Calculated properties

| Crystal | Case | Functional | Remark | Result |
|---|---|---|---|---|
| amorphous In-Ga-Zn oxide (In:Ga:Zn = 4:1:1) | O atom (of those within 4 Å) whose 1s level changes most at interstitial H (charge -1) | HSE06 ΔSCF on r2SCAN geometries | not checked against measurements; a learned potential made the glass; some sites aren't minima in HSE06; some sites include a lasting rearrangement of the glass; most sites probably have a lower form | 1-standard-deviation spread of the O 1s XPS chemical shift over 16 sites 0.41 eV |
| amorphous InGaZnO_x (In/Ga/Zn molar ratio 1/3/6) | hydroxyl's O at interstitial H (charge +1) | LAK ΔSCF on r2SCAN geometries | a learned potential made the glass; some sites aren't minima in HSE06; some sites include a lasting rearrangement of the glass | 1-standard-deviation spread of the O 1s XPS chemical shift over 15 sites 0.42 eV |
| non-crystalline Ga-Zn oxide of metal composition Ga:Zn = 1:5 | O atom (of those within 4 Å) whose 1s level changes most at an O vacancy (charge +2) | HSE06 ΔSCF on r2SCAN geometries | not checked against measurements; a learned potential made the glass; some sites include a lasting rearrangement of the glass | 1-standard-deviation spread of the O 1s XPS chemical shift over 8 sites 0.68 eV |
| amorphous InGaZnO_x (In/Ga/Zn molar ratio 3/1/2) | O atom (of those within 4 Å) whose 1s level changes most at an O vacancy holding one H (charge +1) | r2SCAN ΔSCF | not checked against measurements; a learned potential made the glass; some sites aren't minima in HSE06; some sites include a lasting rearrangement of the glass | 1-standard-deviation spread of the O 1s XPS chemical shift over 19 sites 0.41 eV |
| amorphous InGaZnO_x (In/Ga/Zn molar ratio 4/2/3) | hydroxyl's O at interstitial H (charge +1) | r2SCAN ΔSCF | a learned potential made the glass; some sites aren't minima in HSE06; some sites include a lasting rearrangement of the glass | 1-standard-deviation spread of the O 1s XPS chemical shift over 23 sites 0.35 eV |
| non-crystalline Ga-Zn oxide of metal composition Ga:Zn = 1:1 | hydroxyl's O at interstitial H (charge +1) | HSE06 ΔSCF on r2SCAN geometries | a learned potential made the glass; some sites include a lasting rearrangement of the glass | 1-standard-deviation spread of the O 1s XPS chemical shift over 7 sites 0.43 eV |
| non-crystalline In-Zn oxide of metal composition In:Zn = 5:1 | hydroxyl's O at interstitial H (charge -1; with two electrons trapped on metals) | HSE06 ΔSCF on r2SCAN geometries | a learned potential made the glass; most sites may ionize in a larger cell; most sites include a lasting rearrangement of the glass; most sites are probably less stable than at charge +1 | 1-standard-deviation spread of the O 1s XPS chemical shift over 8 sites 0.40 eV |
| amorphous InGaZnO_x (In/Ga/Zn molar ratio 1/3/2) | O atom (of those within 4 Å) whose 1s level changes most at interstitial H (charge -1) | LAK ΔSCF on r2SCAN geometries | not checked against measurements; a learned potential made the glass; some sites aren't minima in HSE06; some sites include a lasting rearrangement of the glass; most sites probably have a lower form | 1-standard-deviation spread of the O 1s XPS chemical shift over 20 sites 0.40 eV |
| amorphous In-Ga-Zn oxide (In:Ga:Zn = 1:2:1) | O atom (of those within 4 Å) whose 1s level changes most at an O vacancy (charge +2) | HSE06 ΔSCF on r2SCAN geometries | not checked against measurements; a learned potential made the glass; some sites include a lasting rearrangement of the glass | 1-standard-deviation spread of the O 1s XPS chemical shift over 16 sites 0.44 eV |
| amorphous InGaZnO₄ | O atom (of those within 4 Å) whose 1s level changes most at an O vacancy holding one H (charge -1; with two electrons trapped on metals) | HSE06 ΔSCF on r2SCAN geometries | not checked against measurements; a learned potential made the glass; some sites may ionize in a larger cell; some sites aren't minima in HSE06; some sites include a lasting rearrangement of the glass; most sites are probably less stable than at charge +1 | 1-standard-deviation spread of the O 1s XPS chemical shift over 47 sites 0.52 eV |
| amorphous In-Ga-Zn oxide (In:Ga:Zn = 10:1:1) | hydroxyl's O at interstitial H (charge -1; with two electrons trapped on metals) | LAK ΔSCF on r2SCAN geometries | a learned potential made the glass; most sites may ionize in a larger cell; some sites aren't minima in HSE06; most sites include a lasting rearrangement of the glass; most sites are probably less stable than at charge +1 | 1-standard-deviation spread of the O 1s XPS chemical shift over 17 sites 0.49 eV |
| amorphous InGaZnO_x (In/Ga/Zn molar ratio 3/2/1) | hydroxyl's O at interstitial H (charge +1) | LAK ΔSCF on r2SCAN geometries | a learned potential made the glass; some sites include a lasting rearrangement of the glass | 1-standard-deviation spread of the O 1s XPS chemical shift over 8 sites 0.29 eV |
| non-crystalline Ga-Zn oxide of metal composition Ga:Zn = 2:1 | O atom (of those within 4 Å) whose 1s level changes most at an O vacancy holding one H (charge +1) | r2SCAN ΔSCF | not checked against measurements; a learned potential made the glass; some sites include a lasting rearrangement of the glass | 1-standard-deviation spread of the O 1s XPS chemical shift over 6 sites 0.70 eV |
| amorphous InGaZnO_x (In/Ga/Zn molar ratio 2/3/1) | O atom (of those within 4 Å) whose 1s level changes most at an O vacancy holding one H (charge +1) | r2SCAN ΔSCF | not checked against measurements; a learned potential made the glass; some sites include a lasting rearrangement of the glass | 1-standard-deviation spread of the O 1s XPS chemical shift over 6 sites 0.34 eV |